Calculated properties

r2SCAN+rVV10 on r2SCAN geometries gives an interstitial Au solute atom in amorphous Si:H with c_H = 10 at.% (charge +1, Fermi level at mid-gap, mean over cells' lowest sites) (remark: not checked against measurements; a learned potential made the glass; the glass settled further in some cells) a solution energy (against bulk Au) of -0.13 eV and a solution energy (against a free Au atom) of -3.95 eV.
transition-state theory on r2SCAN-D4//PBE0-D3(BJ) gives the gas-phase reaction Hf(MeCp)2Me(OMe) + HF → Hf(MeCp)2MeF + MeOH (remark: not checked against measurements; the reactants first form a complex; the barrier from the reactants' complex may be much higher) a log10 of the rate per molecule in s⁻¹ under 100 Pa of the co-reactant (200 °C) of 4.8, a log10 of the rate per molecule in s⁻¹ under 100 Pa of the co-reactant (300 °C) of 4.3 and a log10 of the rate per molecule in s⁻¹ under 100 Pa of the co-reactant (400 °C) of 3.9.
rev-vdW-DF2 gives the reaction Ru(CH3C(O)CHC(CH2)O)(acac)(CO)2* → Ru(acac)(CO)2* + CH3C(O)CHC(CH2)O* on Ru(10-15) (acac: acetylacetonate) (remark: this method missed its lab check; the barrier may be far too high, as the path may not begin at the reactant's lowest pose) an activation barrier from the adsorbed reactant of 0.58 eV.
ωB97M-V/SMD//B3LYP-D4 predicts that the intermediate in the aqueous cleavage of the Si-Si bond of SiH(OH)-SiH2 in the ring SiH(OH)(SiH2)4 (a cluster model of amorphous silicon) by water (3 further explicit waters, in pure water, direct path with no adduct; at this point: with the bond broken and a new group on the center) has an intrinsic atomic orbital charge on the central Si of 1.21 e and an intrinsic atomic orbital charge on the leaving Si of -0.30 e.